Simulation summary

tetragonal Sc₂ZnSi₂ in P4/mbm, No. 127 | DFT (PBEsol) | density of states within about 0.2 eV of the Fermi level: 0.272 states/eV per atom | shear modulus (Hill average): 77.34 GPa | Young's modulus (Hill average): 186.2 GPa | elastic constant C11: 171.6 GPa | elastic constant C12: 69.37 GPa | elastic constant C13: 67.68 GPa
monoclinic Ta₄CN₃ in P2/m, No. 10 | HSE06 hybrid DFT | density of states within about 0.2 eV of the Fermi level: 0.250 states/eV per atom